{"compound": "NaMgSbO4", "space_group": "P-1", "method": "r²SCAN", "density [g/cm³]": 4.23, "energy above competing phases [meV/atom]": 46, "cohesive energy [eV/atom]": 4.47}
{"compound": "Ca3Au4", "space_group": "Immm", "method": "GGA-PBE", "density [g/cm³]": 8.59, "energy above competing phases [meV/atom]": 17, "cohesive energy [eV/atom]": 3.33, "states at Fermi level [per eV per atom]": 0.42}
{"compound": "barium tetragermanate (BaGe4O9)", "space_group": "P-6c2", "method": "r²SCAN", "density [g/cm³]": 4.78, "energy above competing phases [meV/atom]": 22, "cohesive energy [eV/atom]": 5.16, "expt.": "BaGe4O9 (hexagonal): density 5.09 g/cm³"}
{"compound": "Ac2Pd2Hg", "space_group": "Pmmn", "method": "r2SCAN+rVV10", "density [g/cm³]": 10.72, "energy above competing phases [meV/atom]": 39, "cohesive energy [eV/atom]": 4.23, "states at Fermi level [per eV per atom]": 0.67}
{"compound": "Heusler Ni2ZnGe", "method": "r²SCAN", "density [g/cm³]": 8.99, "energy above competing phases [meV/atom]": 48, "cohesive energy [eV/atom]": 3.87, "states at Fermi level [per eV per atom]": 0.44}
{"compound": "Na4BaO3", "space_group": "P-6m2", "method": "GGA-PBEsol", "density [g/cm³]": 3.65}
{"compound": "KSnP", "space_group": "P63mc", "method": "r2SCAN+rVV10", "density [g/cm³]": 3.60, "energy above competing phases [meV/atom]": -43, "cohesive energy [eV/atom]": 3.11}
{"compound": "NbVO5", "space_group": "Cm", "method": "r2SCAN+D4", "density [g/cm³]": 4.08, "energy above competing phases [meV/atom]": 62}